3C-silicon carbide, Cu on the C site (Cu_C) | HSE06 | shortest Cu–Si bond length, q = 0: 2.13 Å | distance of the Cu atom from the lattice site, charge 0: 0.01 Å